Simulation summary

CrN (#71), (0 1 1) surface plane, half a layer of N termination above Cr by r²SCAN -> sphere-integrated magnetic moment of the topmost chromium atoms 1.99 μ_B
chalcopyrite BeSiN2 (I-42d), N vacancy by r²SCAN with HSE06 band edges -> number of unpaired electrons in the +3 charge state 0.00, number of unpaired electrons in the +2 charge state 1, number of unpaired electrons in the +1 charge state 0.00, number of unpaired electrons in the 0 charge state 1